First-principles data

* CrSeBr [C2/m], spins 120° spiral: DFT-PBEsol maximum local spin moment 3.114 μ_B, total energy with respect to the solution started from parallel spins 101.1 meV per Cr atom
* V5Te4 [I4/m], at 3 GPa: hybrid DFT (HSE06) (remark: doubtful) maximum local spin moment 2.520 μ_B
* O6Pd2SeTe [Cm]: GW (G0W0@HSE06) theoretical Eg (direct) 3.040 eV
* NiF3 [R-3]: DFT-PBEsol maximum local spin moment 1.234 μ_B